Relaxed structures from a DFT study of Co(CO)3(NO) adsorbed on Al/Co-terminated CoAl(110) precovered with 14.3 Al per nm²

They can include metastable forms and reference structures, such as a clean host or a free molecule. Learned potentials proposed many of the starting structures, and made any amorphous part.

A slab (Al45C3Co33NO4), relaxed in rev-vdW-DF2 with the first 32 atoms held:
86
Lattice="9.8332 0 0 -3.2777 9.2708 0 0 0 25" pbc="T T F"
Al 0 0 6
Co 2.458 0 6
Al 4.917 0 6
Co 7.375 0 6
Co -0.819 2.318 6
Al 1.639 2.318 6
Co 4.097 2.318 6
Al 6.555 2.318 6
Al -1.639 4.635 6
Co 0.819 4.635 6
Al 3.278 4.635 6
Co 5.736 4.635 6
Co -2.458 6.953 6
Al 0 6.953 6
Co 2.458 6.953 6
Al 4.917 6.953 6
Co 0.819 1.159 8.007
Al 3.278 1.159 8.007
Co 5.736 1.159 8.007
Al 8.194 1.159 8.007
Al 0 3.477 8.007
Co 2.458 3.477 8.007
Al 4.917 3.477 8.007
Co 7.375 3.477 8.007
Co -0.819 5.794 8.007
Al 1.639 5.794 8.007
Co 4.097 5.794 8.007
Al 6.555 5.794 8.007
Al -1.639 8.112 8.007
Co 0.819 8.112 8.007
Al 3.278 8.112 8.007
Co 5.736 8.112 8.007
Al 4.902 0.004 10.035
Co -0.81 2.311 10.008
Al 1.629 2.304 10.025
Co 4.098 2.322 9.992
Al 6.554 2.324 10.025
Al -1.636 4.63 10.01
Co 0.818 4.623 9.977
Al 3.29 4.641 10.02
Co 5.74 4.644 10.004
Al 0.006 6.972 10.016
Co 2.466 6.967 9.988
Co 7.37 6.957 9.993
Co -0.835 9.261 10.008
Co 4.098 9.267 10.011
Al 4.92 6.956 10.066
Al 6.55 9.258 10.058
Al 1.647 5.783 11.892
Al 3.283 1.19 11.965
Al 8.169 1.183 11.969
Al 0.002 3.49 12.047
Co 2.45 3.459 12.019
Al 4.913 3.484 11.997
Co -0.788 5.776 11.97
Al 6.565 5.811 11.99
Al -1.672 8.042 12.03
Al 3.252 8.124 11.968
Co 0.835 1.106 12.132
Co 5.711 1.187 12.08
Co 7.387 3.496 12.054
Co 4.1 5.77 12.131
Co 5.712 8.146 12.248
Co 0.753 8.157 12.162
Al 6.746 2.254 14.053
Al 1.564 2.381 14.057
Al 2.716 4.735 14.097
Al -1.619 5.041 14.091
Al 0.736 6.668 14.14
Al 9.415 0.479 14.229
Al 2.051 9.137 14.175
Al -0.61 9.214 14.309
Al 5.404 4.809 14.38
Al 3.804 7.102 14.354
Al 6.463 7.18 14.412
Al 4.145 2.317 14.606
N -1.614 7.727 14.894
Al -0.796 2.889 15.175
O -0.772 6.453 15.2
Co -2.678 8.557 16.385
C 5.587 9.156 16.881
C 1.714 0.479 17.153
O 7.853 0.211 17.345
C 7.17 7.114 17.439
O 2.29 1.234 17.811
O 7.164 6.189 18.124

A slab (Al45C3Co33NO4), relaxed in rev-vdW-DF2 with the first 32 atoms held:
86
Lattice="9.8332 0 0 -3.2777 9.2708 0 0 0 25" pbc="T T F"
Al 0 0 6
Co 2.458 0 6
Al 4.917 0 6
Co 7.375 0 6
Co -0.819 2.318 6
Al 1.639 2.318 6
Co 4.097 2.318 6
Al 6.555 2.318 6
Al -1.639 4.635 6
Co 0.819 4.635 6
Al 3.278 4.635 6
Co 5.736 4.635 6
Co -2.458 6.953 6
Al 0 6.953 6
Co 2.458 6.953 6
Al 4.917 6.953 6
Co 0.819 1.159 8.007
Al 3.278 1.159 8.007
Co 5.736 1.159 8.007
Al 8.194 1.159 8.007
Al 0 3.477 8.007
Co 2.458 3.477 8.007
Al 4.917 3.477 8.007
Co 7.375 3.477 8.007
Co -0.819 5.794 8.007
Al 1.639 5.794 8.007
Co 4.097 5.794 8.007
Al 6.555 5.794 8.007
Al -1.639 8.112 8.007
Co 0.819 8.112 8.007
Al 3.278 8.112 8.007
Co 5.736 8.112 8.007
Co 2.459 0 9.983
Al 4.912 0.001 10.039
Co -0.822 2.33 9.997
Al 1.632 2.315 10.038
Co 4.088 2.308 10.013
Al 6.539 2.316 10.027
Co 0.815 4.634 10.01
Al 3.279 4.621 10.026
Co 5.736 4.638 9.992
Al -1.628 4.656 10.024
Co 2.462 6.947 9.982
Al 4.927 6.949 10.033
Co -2.449 6.957 10.004
Al 0.005 6.958 10.044
Co 4.098 9.267 9.997
Al 6.553 9.266 10.027
Al 8.174 1.191 11.937
Al 1.664 5.792 11.949
Al 3.284 8.095 11.937
Al 3.241 1.125 12.005
Co 0.775 1.165 12.046
Al 0.001 3.492 12.03
Al 4.926 3.492 11.992
Co 7.38 3.525 12.006
Al 6.545 5.785 11.991
Al -1.605 8.155 11.976
Co 2.471 3.433 12.117
Co 4.104 5.769 12.067
Co 0.838 8.114 12.088
Co 5.791 8.084 12.141
Co 5.686 1.159 12.172
Co -0.829 5.835 12.179
Al 6.809 2.314 14.013
Al 1.493 2.27 14.099
Al -1.532 4.569 14.14
Al 4.516 6.957 14.118
Al 8.859 0.073 14.211
Al 2.812 4.793 14.167
Al 0.615 6.547 14.232
Al -2.479 7.109 14.327
Al 2.292 9.036 14.305
Al 4.139 2.311 14.396
Al -0.605 9.074 14.458
Al 5.575 4.654 14.602
N 3.984 8.553 14.937
O 0.874 8.168 15.115
Al -0.747 2.391 15.494
Co 8.209 0.313 16.645
C 0.057 0.179 17.12
C 7.244 1.63 17.331
O 1.129 0.1 17.559
C 4.312 8.187 17.576
O 6.651 2.428 17.93
O 3.916 7.281 18.165

A slab (Al45C3Co33NO4), relaxed in rev-vdW-DF2 with the first 32 atoms held:
86
Lattice="9.8332 0 0 -3.2777 9.2708 0 0 0 25" pbc="T T F"
Al 0 0 6
Co 2.458 0 6
Al 4.917 0 6
Co 7.375 0 6
Co -0.819 2.318 6
Al 1.639 2.318 6
Co 4.097 2.318 6
Al 6.555 2.318 6
Al -1.639 4.635 6
Co 0.819 4.635 6
Al 3.278 4.635 6
Co 5.736 4.635 6
Co -2.458 6.953 6
Al 0 6.953 6
Co 2.458 6.953 6
Al 4.917 6.953 6
Co 0.819 1.159 8.007
Al 3.278 1.159 8.007
Co 5.736 1.159 8.007
Al 8.194 1.159 8.007
Al 0 3.477 8.007
Co 2.458 3.477 8.007
Al 4.917 3.477 8.007
Co 7.375 3.477 8.007
Co -0.819 5.794 8.007
Al 1.639 5.794 8.007
Co 4.097 5.794 8.007
Al 6.555 5.794 8.007
Al -1.639 8.112 8.007
Co 0.819 8.112 8.007
Al 3.278 8.112 8.007
Co 5.736 8.112 8.007
Co 2.456 -0.001 10.019
Co -0.818 2.318 10.008
Al 1.636 2.315 10.006
Co 4.095 2.319 10.006
Al 6.561 2.319 10.009
Al -1.638 4.634 10.018
Co 0.816 4.638 9.983
Al 3.294 4.643 10.013
Co 5.739 4.636 10.02
Co -2.457 6.949 10.022
Al 4.921 6.942 10.033
Al -0.003 6.963 10.018
Co 2.46 6.962 10.001
Al 1.627 9.266 10.018
Co 4.099 9.262 10.013
Al 6.554 9.265 10.016
Al 1.657 5.791 11.934
Co 0.828 1.149 12.021
Co 5.758 1.141 11.992
Al 8.213 1.147 12.034
Al 3.295 1.188 12.043
Al 0.004 3.492 12.021
Co 2.445 3.487 11.998
Al 4.905 3.453 12.033
Co 7.366 3.472 12.039
Co -0.796 5.787 12.048
Al -1.654 8.084 12.046
Al 3.285 8.081 12.011
Co 4.134 5.763 12.118
Al 6.584 5.804 12.057
Co 0.774 8.133 12.101
Co 5.737 8.108 12.071
Al 6.628 2.216 13.996
Al 1.52 2.401 14.007
Al -1.555 4.644 14.049
Al 0.242 6.675 14.038
Al 1.895 9.26 14.004
Al 2.905 4.755 14.107
Al 4.908 7.1 14.11
Al -3.255 9.23 14.087
Al -0.677 9.151 14.495
Al 5.717 4.666 14.552
Al 4.173 2.243 14.844
N 1.749 5.961 14.866
Al 8.951 2.271 15.033
O 2.715 3.23 15.169
Al 2.724 7.381 15.571
Co 0.649 6.295 16.526
C -1.022 6.729 16.829
O -2.104 6.976 17.164
C 0.751 4.734 17.375
C 1.486 7.498 17.545
O 0.736 3.739 17.959
O 1.698 8.185 18.466

A slab (Al45C3Co33NO4), relaxed in rev-vdW-DF2 with the first 32 atoms held:
86
Lattice="9.8332 0 0 -3.2777 9.2708 0 0 0 25" pbc="T T F"
Al 0 0 6
Co 2.458 0 6
Al 4.917 0 6
Co 7.375 0 6
Co -0.819 2.318 6
Al 1.639 2.318 6
Co 4.097 2.318 6
Al 6.555 2.318 6
Al -1.639 4.635 6
Co 0.819 4.635 6
Al 3.278 4.635 6
Co 5.736 4.635 6
Co -2.458 6.953 6
Al 0 6.953 6
Co 2.458 6.953 6
Al 4.917 6.953 6
Co 0.819 1.159 8.007
Al 3.278 1.159 8.007
Co 5.736 1.159 8.007
Al 8.194 1.159 8.007
Al 0 3.477 8.007
Co 2.458 3.477 8.007
Al 4.917 3.477 8.007
Co 7.375 3.477 8.007
Co -0.819 5.794 8.007
Al 1.639 5.794 8.007
Co 4.097 5.794 8.007
Al 6.555 5.794 8.007
Al -1.639 8.112 8.007
Co 0.819 8.112 8.007
Al 3.278 8.112 8.007
Co 5.736 8.112 8.007
Co 2.464 0 10.018
Al 4.914 0.004 10.036
Co -0.813 2.318 10.008
Al 1.638 2.307 10.008
Co 4.101 2.322 10.024
Al 6.559 2.316 10.018
Co 0.807 4.632 9.977
Al 3.285 4.641 10.006
Co 5.733 4.629 10.014
Al 8.194 4.633 10.002
Al 4.915 6.95 10.031
Al 0.001 6.971 10.008
Co 2.465 6.97 10.002
Co 7.371 6.952 10.011
Co 4.093 9.264 10.029
Al 6.554 9.262 10.016
Al 1.633 5.789 11.909
Co 0.835 1.117 12.028
Al 8.223 1.149 12.011
Al 0.021 3.482 12.043
Co 2.44 3.479 11.99
Co 7.409 3.477 12.028
Co -0.809 5.802 12.012
Al 6.538 5.788 11.996
Al -1.642 8.074 12.032
Al 3.308 1.169 12.051
Co 5.773 1.172 12.073
Al 4.914 3.493 12.069
Co 4.077 5.78 12.087
Co 0.808 8.127 12.103
Al 3.29 8.084 12.057
Co 5.74 8.108 12.102
Al 8.109 4.78 13.928
Al 1.653 2.286 13.995
Al 6.688 2.305 14.018
Al 0.236 6.645 14.046
Al 5.136 -0.001 14.06
Al 2.882 4.694 14.068
Al 5.09 6.826 14.099
Al 6.537 9.255 14.11
Al -0.697 9.072 14.61
N 1.618 5.755 14.984
Al 4.317 2.185 15.127
Al -0.773 2.425 15.118
O 2.846 3.173 15.135
Al 2.768 7.186 15.267
Al 5.821 4.631 15.358
C 7.929 4.511 15.957
Co -0.081 4.855 15.97
O 7.01 4.511 16.853
C -0.366 6.253 17.007
C 0.742 3.786 17.143
O -0.586 7.069 17.795
O 1.239 3.188 17.997

A slab (Al45C3Co33NO4), relaxed in rev-vdW-DF2 with the first 32 atoms held:
86
Lattice="9.8332 0 0 -3.2777 9.2708 0 0 0 25" pbc="T T F"
Al 0 0 6
Co 2.458 0 6
Al 4.917 0 6
Co 7.375 0 6
Co -0.819 2.318 6
Al 1.639 2.318 6
Co 4.097 2.318 6
Al 6.555 2.318 6
Al -1.639 4.635 6
Co 0.819 4.635 6
Al 3.278 4.635 6
Co 5.736 4.635 6
Co -2.458 6.953 6
Al 0 6.953 6
Co 2.458 6.953 6
Al 4.917 6.953 6
Co 0.819 1.159 8.007
Al 3.278 1.159 8.007
Co 5.736 1.159 8.007
Al 8.194 1.159 8.007
Al 0 3.477 8.007
Co 2.458 3.477 8.007
Al 4.917 3.477 8.007
Co 7.375 3.477 8.007
Co -0.819 5.794 8.007
Al 1.639 5.794 8.007
Co 4.097 5.794 8.007
Al 6.555 5.794 8.007
Al -1.639 8.112 8.007
Co 0.819 8.112 8.007
Al 3.278 8.112 8.007
Co 5.736 8.112 8.007
Al 0.01 0.008 10.045
Co 2.45 0 10.013
Co 7.385 0 10.025
Al 1.636 2.307 10.027
Co 4.096 2.313 10.001
Al 6.558 2.321 10.018
Co 9.004 2.309 10.008
Co 0.82 4.638 9.978
Al 3.283 4.632 10.016
Co 5.739 4.636 10.01
Al 8.186 4.638 10.018
Co -2.451 6.958 10.016
Al -0.001 6.958 10.017
Co 2.462 6.952 9.998
Al 4.923 6.953 10.016
Al 1.639 9.261 10.007
Al -0.003 3.483 11.917
Co 5.754 1.123 12.009
Al 3.288 1.168 12.002
Al 4.893 3.451 12.007
Al 1.64 5.792 11.967
Co 4.142 5.774 12.038
Al 6.594 5.822 12.027
Co 0.808 8.136 12.041
Al 3.289 8.077 12.024
Al 8.217 1.161 12.06
Co 2.448 3.477 12.054
Co 7.331 3.494 12.087
Co -0.79 5.784 12.061
Al -1.64 8.079 12.056
Co 5.743 8.112 12.064
Co 0.853 1.166 12.167
Al 6.54 2.144 14.029
Al -1.393 4.538 14.031
Al 1.77 9.196 14.033
Al 3.01 4.938 14.069
Al 0.204 6.769 14.087
Al 4.923 6.997 14.08
Al 6.484 9.17 14.12
Al 1.274 2.784 14.172
Al 2.463 0.023 14.444
Al 5.774 4.58 14.407
Al 4.001 2.357 14.519
N -0.226 3.462 15.038
O 2.701 3.438 15.156
Al 8.681 1.9 15.364
Al 2.642 7.202 15.364
Co -0.467 5.04 16.383
C -1.89 6.055 16.582
C 0.945 5.94 16.711
O 7.121 6.8 16.921
O 1.859 6.643 17.105
C -0.683 4.04 17.839
O -0.778 3.493 18.852

A slab (Al45Co32), relaxed in rev-vdW-DF2 with the first 32 atoms held:
77
Lattice="9.8332 0 0 -3.2777 9.2708 0 0 0 25" pbc="T T F"
Al 0 0 6
Co 2.458 0 6
Al 4.917 0 6
Co 7.375 0 6
Co -0.819 2.318 6
Al 1.639 2.318 6
Co 4.097 2.318 6
Al 6.555 2.318 6
Al -1.639 4.635 6
Co 0.819 4.635 6
Al 3.278 4.635 6
Co 5.736 4.635 6
Co -2.458 6.953 6
Al 0 6.953 6
Co 2.458 6.953 6
Al 4.917 6.953 6
Co 0.819 1.159 8.007
Al 3.278 1.159 8.007
Co 5.736 1.159 8.007
Al 8.194 1.159 8.007
Al 0 3.477 8.007
Co 2.458 3.477 8.007
Al 4.917 3.477 8.007
Co 7.375 3.477 8.007
Co -0.819 5.794 8.007
Al 1.639 5.794 8.007
Co 4.097 5.794 8.007
Al 6.555 5.794 8.007
Al -1.639 8.112 8.007
Co 0.819 8.112 8.007
Al 3.278 8.112 8.007
Co 5.736 8.112 8.007
Co 2.456 0.003 9.997
Co -0.816 2.316 10.006
Al 1.645 2.326 10.019
Co 4.101 2.316 9.998
Al 6.558 2.306 10.021
Al -1.626 4.638 10.02
Co 0.827 4.639 9.997
Al 3.294 4.638 10.037
Co 5.747 4.629 9.998
Al 4.921 6.939 10.038
Co -2.454 6.951 9.998
Al 0.003 6.964 10.038
Co 2.462 6.952 9.996
Al 1.63 9.266 10.039
Co 4.097 9.263 9.999
Al 6.55 9.264 10.02
Al 8.191 1.141 12.015
Co 0.819 1.161 12.027
Al 3.277 1.164 11.985
Al 0.017 3.488 12.014
Al 4.929 3.465 11.988
Co 7.39 3.468 12.031
Al 1.654 5.802 11.952
Al 6.571 5.788 11.988
Al -1.643 8.112 11.985
Al 3.276 8.096 11.954
Co 5.726 1.156 12.082
Co 2.482 3.472 12.075
Co -0.818 5.807 12.08
Co 5.75 8.092 12.078
Co 4.147 5.759 12.158
Co 0.782 8.139 12.163
Al 9.749 0.075 14.045
Al 6.667 2.254 14.047
Al 1.544 2.374 14.044
Al -1.543 4.555 14.046
Al 2.764 4.914 14.188
Al 0.451 6.551 14.188
Al 4.483 7.345 14.191
Al 2.168 8.98 14.19
Al 5.472 4.822 14.389
Al -0.546 9.077 14.383
Al 4.105 2.31 14.5
Al -2.45 6.952 14.504
Al -0.811 2.316 15.183
